Computed values

We ran r2SCAN meta-GGA on the orthorhombic Cd2O4Ti (1 0 1) surface (Pbam) and found that its surface energy γ is 0.91 J/m2.

We ran r2SCAN meta-GGA on La3Au3Sb4 (I-43d) and found that its total magnetic moment per atom is 0.00 μB per atom.

We ran r2SCAN meta-GGA on cubic AlLiPd2 (Fm-3m) and found that its volume per atom is 13.4 A^3/atom.

When Al on Ti's site in Ti3SnO8 (Immm) is calculated with the study of a defect (r2SCAN, against HSE06's band edges), the dopant formation energy at mid-gap is 0.10 eV.

When the antiperovskite OSnSr3 (2 1 1) surface is calculated with r2SCAN meta-GGA, the surface energy γ is 0.80 J/m2.

When orthorhombic F6Mn2Pb (Pnma) is calculated with r2SCAN+U, the formation energy per atom is -2.82 eV per atom.

When Na3AlAs2 (Ibam) is calculated with r2SCAN meta-GGA, the calculated density is 2.82 g/cm³, the ΔE vs. competing phases is -42 meV per atom and the atomization energy per atom is 2.76 eV per atom. Experiment gives Na3AlAs2 (Ibam) a density of 2.8 g/cm³ (orthorhombic, calculated from lattice parameters, X-ray).

We ran r2SCAN meta-GGA on orthorhombic NbSnTi2 (Cmcm) and found that its calculated density is 7.09 g/cm³, its ΔE vs. competing phases is -51 meV per atom, its atomization energy per atom is 5.12 eV per atom and its D(E_F) is 0.87 per eV per atom.

We ran DFT (PBEsol) on hexagonal BiInO2 (P63/mmc) and found that its bulk elastic modulus is 122 GPa.

When the monoclinic BiKP2S6 (1 0 0) surface (P21) is calculated with r2SCAN meta-GGA, the surface energy γ is 0.17 J/m2.

We ran r2SCAN meta-GGA on GdCu2 (Imma) and found that its formation energy per atom is -0.20 eV per atom.

When the orthorhombic Pd5Sn2 (1 0 1) surface (Pnma) is calculated with r2SCAN meta-GGA, the workfunction is 4.42 eV.